| Formula | Symmetry | Method | Remark | Average vF [10⁵ m/s] |
|---|---|---|---|---|
| Ba2Ag | P-3m1 | PBEsol+D3(BJ)+SOC | doubtful | 3.395 |
| Mn2IrN | P-6m2 | HSE | - | 3.571 |